{"compound": "mitrofanovite Pt3Te4", "space_group": "R-3m", "system": "N substituting for Te (site 2 of 2), 1 in 16", "method": "DFT (r2SCAN)", "energy of substitution [eV]": 3.63}
{"compound": "UAgCu4", "space_group": "F-43m", "system": "Hf substituting for U, 1 in 4", "method": "DFT (PBEsol)", "remark": "not the ground state", "energy of substitution [eV]": -1.97}
{"compound": "MnFe₄Al₃", "space_group": "P4/mmm", "system": "point defect Zn_Al (8-fold site), substituted fraction x = 1/12", "method": "MACE-MPA-0 (machine-learned potential)", "energy of substitution [eV]": 1.22}
{"compound": "Zr₄AuAs", "space_group": "P4/mcc", "system": "point defect Nb_Zr, substituted fraction x = 1/16", "method": "PET-MAD-S 1.6 (machine-learned potential)", "energy of substitution [eV]": 0.76}
{"compound": "Pt5S3Se5Te2", "space_group": "P3m1", "system": "As substituting for S (site 3 of 3), 1 in 9", "method": "rVV10", "energy of substitution [eV]": 0.28}
{"compound": "Cs4Cu2SbBi", "space_group": "Amm2", "system": "Zn substituting for Cu, 1 in 8", "method": "DFT (r2SCAN)", "energy of substitution [eV]": 0.22}
{"compound": "TiMo₄", "space_group": "R-3m", "system": "point defect Ta_Ti, substituted fraction x = 1/7", "method": "rMS-RPBEl", "remark": "doubtful: it includes the strain energy of another functional's geometry", "energy of substitution [eV]": 0.12}
{"compound": "TaW₆Al", "space_group": "P4/mmm", "system": "point defect Zn_Al, substituted fraction x = 1/4", "method": "MACE-MPA-0 (machine-learned potential)", "energy of substitution [eV]": 0.75}
{"compound": "KBa₃Nb₄O₁₂", "space_group": "P4/mmm", "system": "point defect C_O (site 3 of 3), substituted fraction x = 1/24", "method": "DFT (PBEsol)", "remark": "doubtful", "energy of substitution [eV]": 6.28}
{"compound": "SnGe₂Te₃", "space_group": "Cm", "system": "point defect C_Ge (site 4 of 4), substituted fraction x = 1/12", "method": "DFT (r2SCAN)", "energy of substitution [eV]": 4.10}
{"compound": "Ta₃Sn", "space_group": "Pm-3n", "system": "point defect Cu_Ta, substituted fraction x = 1/24", "method": "r²SCAN+SOC", "remark": "doubtful: it includes the strain energy of another functional's geometry", "energy of substitution [eV]": 0.84}
{"compound": "barium iridium trioxide (BaIrO₃)", "space_group": "C2/c", "system": "point defect Gd_Ba (10-fold site), substituted fraction x = 1/6", "method": "hybrid DFT (HSE06)", "remark": "doubtful: it includes the strain energy of another functional's geometry", "energy of substitution [eV]": -2.57}
{"compound": "AgAl₅", "space_group": "P3m1", "system": "point defect Au_Ag (site 2 of 2), substituted fraction x = 1/8", "method": "hybrid DFT (HSE06)", "energy of substitution [eV]": -0.50}
{"compound": "cubic uranous oxide", "system": "point defect H_O, substituted fraction x = 1/16", "method": "MACE-MPA-0 (machine-learned potential)", "energy of substitution [eV]": 4.78}
{"compound": "YCuSnS₃", "space_group": "Ama2", "system": "point defect Cd_Cu, substituted fraction x = 1/6", "method": "hybrid DFT (HSE06)", "energy of substitution [eV]": 1.63}
{"compound": "In3GaAsSb3", "space_group": "R3m", "system": "Pb substituting for In (next to 3 As and 1 Sb), 1 in 12", "method": "DFT (PBEsol)", "energy of substitution [eV]": 0.82}
{"compound": "β-gallium telluride", "system": "substitutional gold on the tellurium site, 1/16 substitution", "method": "rVV10", "energy of substitution [eV]": 1.35}
{"compound": "La₇Ni₁₆", "space_group": "Fmm2", "system": "point defect Co_Ni (6-fold site), substituted fraction x = 1/32", "method": "DFT (PBEsol)", "energy of substitution [eV]": 0.53}
{"compound": "Ca₆Ag₁₆N", "space_group": "Im-3m", "system": "point defect Cd_Ca, substituted fraction x = 1/12", "method": "DFT (r2SCAN)", "energy of substitution [eV]": 1.27}
{"compound": "copper trifluoride (CuF₃)", "space_group": "R-3c", "system": "point defect Cd_Cu, substituted fraction x = 1/8", "method": "vdW-DF2", "energy of substitution [eV]": -0.89}
{"compound": "Ni₂AuSn₄", "space_group": "R-3m", "system": "point defect Li_Au, substituted fraction x = 1/4", "method": "PET-OMat-S (machine-learned potential)", "energy of substitution [eV]": 0.01}
{"compound": "SrSn4", "space_group": "C2/c", "system": "Pb substituting for Sn (11-fold site), 1 in 24", "method": "DFT (r2SCAN)", "energy of substitution [eV]": -0.10}
{"compound": "CaIrFeGe₂", "space_group": "I-4m2", "system": "point defect Zn_Fe, substituted fraction x = 1/5", "method": "r²SCAN+rVV10", "energy of substitution [eV]": -0.01}
{"compound": "CuCNS", "space_group": "P63mc", "system": "B substituting for Cu, 1 in 8", "method": "DFT (PBEsol)", "remark": "doubtful", "energy of substitution [eV]": 3.47}
{"compound": "B11 TiAu", "space_group": "P4/nmm", "system": "point defect Bi_Au, substituted fraction x = 1/16", "method": "DFT (r2SCAN)", "energy of substitution [eV]": 1.41}
{"compound": "tricopper nitride (Cu₃N)", "space_group": "Pm-3m", "system": "point defect As_Cu, substituted fraction x = 1/24", "method": "DFT (PBEsol)", "energy of substitution [eV]": 2.00}
{"compound": "La₉Ru₄In₅", "space_group": "I4/mmm", "system": "point defect Zn_In (8-fold site), substituted fraction x = 1/10", "method": "r²SCAN+SOC", "remark": "doubtful: it includes the strain energy of another functional's geometry", "energy of substitution [eV]": 0.96}
{"compound": "TiPt₂SSe₅", "space_group": "P3m1", "system": "point defect I_S, substituted fraction x = 1/4", "method": "PET-OMAD-S (machine-learned potential)", "remark": "doubtful: it includes the strain energy of another functional's geometry", "energy of substitution [eV]": 0.52}
{"compound": "LaPtSn", "space_group": "P31m", "system": "point defect Sb_Sn, substituted fraction x = 1/9", "method": "r²SCAN+rVV10", "energy of substitution [eV]": 0.23}
{"compound": "Mg₂Cu₃Zn", "space_group": "P6₃/mmc", "system": "point defect Li_Zn, substituted fraction x = 1/6", "method": "DFT (r2SCAN)", "energy of substitution [eV]": 0.50}
{"compound": "Sc3Se", "space_group": "Pnma", "system": "La substituting for Sc (14-fold site), 1 in 24", "method": "r²SCAN+SOC", "remark": "doubtful: it includes the strain energy of another functional's geometry", "energy of substitution [eV]": 0.44}
{"compound": "Zr₃SSe₅", "space_group": "P3m1", "system": "point defect Nb_Zr (site 1 of 3), substituted fraction x = 1/12", "method": "rVV10", "energy of substitution [eV]": 2.12}